When the vacancy-Ga pair (Va_O–Ga_Ti) in rutile TiO2 in P42/mnm, No. 136 (charge +1, atom: Ti with 5 O at 1.78 to 1.93 Å, 2.3 Å from the defect) is calculated with r2SCAN ΔSCF (remark: such values missed their lab check, which had only other elements), the core-level Ti 2p binding-energy shift (relative to the perfect crystal) is -0.31 eV, the initial-state part of the Ti 2p shift (relative to the perfect crystal) is -0.47 eV and the final-state (screening) part of the Ti 2p shift (relative to the perfect crystal) is 0.16 eV.

We ran LAK ΔSCF on r2SCAN geometries on a Ti atom (bonded to 5 N at 1.93 to 2.13 Å; 2.2 Å from the defect's centre; in the electrode's outer plane) at an O vacancy (1.9 Å into the amorphous Ta2O5 from the electrode's outer plane) in a stack of amorphous Ta2O5 between TiN(001) electrodes with 5.2 more O per nm² (remark: atoms' shifts narrowly missed their lab check; one small model of the interface; a lower structure may be missing) and found that its core-level Ti 2p binding-energy shift (relative to the same atom without the defect) is -0.35 eV.

When a Ti atom (bonded to 5 N at 2.04 to 2.13 Å and 1 O at 2.24 Å; bonded to the added O; 2.3 Å into the electrode from the electrode's outer plane that the polarization points away from) at O on N's site (3.5 Å into the electrode from the electrode's outer plane that the polarization points towards) in a stack of TiN(111)/Hf0.5Zr0.5O2/TiN(111) heterostructure with an orthorhombic Hf0.5Zr0.5O2 layer is calculated with PBEsol ΔSCF on r2SCAN geometries (remark: atoms' shifts narrowly missed their lab check; one small model of the interface; the stack's own moments are left out), the core-level Ti 2p binding-energy shift (relative to the same atom without the defect) is -0.07 eV, the initial-state part of the Ti 2p shift (relative to the same atom without the defect) is -0.04 eV and the final-state (screening) part of the Ti 2p shift (relative to the same atom without the defect) is -0.03 eV.

We ran r2SCAN ΔSCF on a Ti atom (bonded to 5 N at 1.93 to 2.16 Å and 1 F at 2.45 Å; bonded to the added F; 2.2 Å into the electrode from the electrode's outer plane) at interstitial F (2.4 Å into the electrode from the electrode's outer plane) in a stack of monoclinic ZrO2(010) between TiN(001) electrodes with 5.5 more O per nm² (remark: atoms' shifts narrowly missed their lab check; one small model of the interface; includes a wider rearrangement of the stack; atoms move off their sites) and found that its core-level Ti 2p binding-energy shift (relative to the same atom without the defect) is -0.22 eV.

When P on C's site next to Ti on Si's site in 4H-SiC in P63mc (4H polytype, charge +1, on the C site with 4 Si at 1.89 Å and the Si site with 4 C at 1.88 to 1.89 Å, atom: Ti with 4 C at 1.98 to 2.31 Å, 1 P at 2.39 Å and 3 Si at 2.64 Å, part of the defect) is calculated with PBEsol ΔSCF on r2SCAN geometries (remark: such values missed their lab check, which had only other elements), the core-level Ti 2p binding-energy shift (relative to Ti on Si's site at charge 0) is 0.03 eV.

We ran PBEsol ΔSCF on r2SCAN geometries on the Ti-O pair (Ti_Mo–O_S) in 2H-MoS2 in P63/mmc, No. 194 (2H polytype, at the measured lattice, charge -2, atom: Ti with 1 O at 2.02 Å and 5 S at 2.41 to 2.42 Å, part of the defect) (remark: such values missed their lab check, which had only other elements) and found that its core-level Ti 2p binding-energy shift (relative to Ti on Mo's site at charge -2) is 0.20 eV.

We ran HSE06 ΔSCF on r2SCAN geometries on Sc on Al's site next to Ti on Al's site in wurtzite AlN in P63mc (charge +1, atom: Ti with 4 N at 1.90 to 1.94 Å, part of the defect) (remark: such values missed their lab check, which had only other elements) and found that its core-level Ti 2p binding-energy shift (relative to Ti on Al's site at charge +1) is -0.08 eV.